DFT results

formula	case	functional	remark	result
hydroxyl-terminated monoclinic HfO2 (-111) (terminal OH: 2.3 nm⁻², bridging OH: 2.3 nm⁻², H2O: 2.3 nm⁻²)	C atom (in C2H5Zn; bonded to 2 H, C and Zn) of the adsorbed product of the step O-H* + ZnEt2 → O-ZnEt* + C2H6, coverage 0.76 per nm²	r2SCAN ΔSCF on r2SCAN+rVV10 geometries	not checked against measurements; the product may have lower forms	C 1s core-level shift vs. C bonded to 2 H, C and Zn in gas-phase ZnEt2 -0.93 eV; initial-state contribution to the C 1s core-level shift relative to C bonded to 2 H, C and Zn in gas-phase ZnEt2 0.14 eV; final-state (screening) part of the C 1s shift (relative to C bonded to 2 H, C and Zn in gaseous ZnEt2) -1.07 eV
hydroxylated α-Al2O3(0001) (15.3 bridging OH/nm²)	C atom (in a molecule with no bond to the surface; bonded to 2 H and 2 C) of intact adsorbed (2,4-dimethylpentadienyl)(ethylcyclopentadienyl)ruthenium, coverage 0.73 per nm²	HSE06 ΔSCF on r2SCAN+rVV10 geometries	not checked against measurements	core-level C 1s binding-energy shift (relative to C bonded to 2 H and 2 C in gaseous Ru(EtCp)(dmpd)) -0.77 eV
β-Si3N4(0001) with 6.0 F and 6.0 NH per nm²	C atom (in C2H6N; bonded to 3 H and N; one of 2 alike) of reacted Zr(NMe2)4 (split into C6H18FN3Zr (with F from the slab, with no bond to the surface) and C2H6N (on Si)), coverage 0.67 per nm²	r2SCAN ΔSCF on r2SCAN+rVV10 geometries	not checked against measurements; other products may be lower	C 1s BE shift relative to the average over 8 C atoms with 3 H and one N neighbor in free Zr(NMe2)4 molecules -0.08 eV; initial-state part of the C 1s shift (relative to C bonded to 3 H and N in gaseous Zr(NMe2)4, a mean over 8 such atoms) 0.83 eV; final-state (screening) part of the C 1s shift relative to C bonded to 3 H and N in gaseous Zr(NMe2)4, a mean over 8 such atoms -0.91 eV
α-cristobalite SiO2(101) with 4.9 single silanols per nm²	C atom (in a molecule with no bond to the surface; bonded to 2 H, N and C; one of 2 alike) of intact adsorbed SiH3(NEt2), coverage 0.61 per nm²	r2SCAN ΔSCF on r2SCAN+rVV10 geometries	not checked against measurements	core-level C 1s binding-energy shift (relative to C bonded to 2 H, N and C in gaseous SiH3(NEt2)) -0.24 eV; initial-state part of the C 1s shift (relative to C bonded to 2 H, N and C in gaseous SiH3(NEt2)) 0.54 eV; final-state (screening) part of the C 1s shift (relative to C bonded to 2 H, N and C in gaseous SiH3(NEt2)) -0.78 eV
pristine p(2×2)-reconstructed Si(100) with buckled dimers	C atom (bonded to 3 F and C; one of 2 alike) of intact adsorbed hexafluoroacetylacetone (enol), coverage 0.85 per nm²	PBEsol ΔSCF on r2SCAN+rVV10 geometries	not checked against measurements; less sure, as electrons probably drifted into a level that the hole pulls down	C 1s binding energy shift referenced to gas-phase 1,1,1,5,5,5-hexafluoro-2,4-pentanedione (C bonded to 3 F and C), mean over 2 such atoms -1.76 eV
nitrided SiO2 on 4H-SiC(11-20)	added C atom (bonded to 4 C at 1.65 to 1.71 Å; 3.7 Å into the 4H-SiC from the interface) at C on Si's site (charge 0; 3.7 Å into the 4H-SiC from the interface) in a stack	HSE06 ΔSCF	atoms' shifts narrowly missed their lab check; one small model of the interface	ΔBE(C 1s) vs. the interior average of defect-free 4H-SiC 3.59 eV
adsorbate-free Mo (110) facet	C atom (bonded to 2 H, N and C) of intact adsorbed HNEtMe, coverage 0.89 per nm²	PBEsol ΔSCF on r2SCAN+rVV10 geometries	not checked against measurements	core-level C 1s binding-energy shift (relative to C bonded to 2 H, N and C in gaseous HNEtMe, after adding the adsorbate-free surface's work function) -0.66 eV
monoclinic ZrO2(-111) hydroxylated to 4.5 bridged OH groups/nm²	C atom (in C11H19O2; bonded to O and 2 C; one of 2 alike) of reacted 2,2,6,6-tetramethyl-3,5-heptanedione (enol) (split into C11H19O2 (on Zr) and H (on O)), coverage 0.56 per nm²	PBEsol ΔSCF on r2SCAN+rVV10 geometries	not checked against measurements; other products may be lower; less sure, as electrons probably drifted into a level that the hole pulls down	core-level C 1s binding-energy shift (relative to C bonded to O and 2 C in gaseous Hthd, a mean over 2 such atoms) -0.81 eV
clean TiN(100) slab	C atom (bonded to H, 2 C and Co) of intact adsorbed CoCp(CO)2, coverage 0.86 per nm²	r2SCAN ΔSCF on r2SCAN+rVV10 geometries	not checked against measurements; partly dissociated, with a bond stretched by over 18%	core-level C 1s binding-energy shift (relative to C bonded to H, 2 C and Co in gaseous CoCp(CO)2, after adding the adsorbate-free surface's work function) -3.71 eV; initial-state part of the C 1s shift (relative to C bonded to H, 2 C and Co in gaseous CoCp(CO)2, after adding the adsorbate-free surface's work function) -1.39 eV; final-state (screening) part of the C 1s shift (relative to C bonded to H, 2 C and Co in gaseous CoCp(CO)2, after adding the adsorbate-free surface's work function) -2.32 eV
0.25 ML O(fcc)/Ir(111)-(2×2)	C atom (in C7H9; bonded to H and 2 C, and to Ir of the surface; one of 2 alike) of the adsorbed product of the step Ru(EtCp)2 → Ru(EtCp)* + EtCp*, coverage 0.98 per nm²	PBEsol ΔSCF on r2SCAN+rVV10 geometries	not checked against measurements; the product may have lower forms	core-level C 1s binding-energy shift (relative to C bonded to H, 2 C and Ru in gaseous Ru(EtCp)2, the lower in binding energy of 2 such, after adding the adsorbate-free surface's work function) -0.35 eV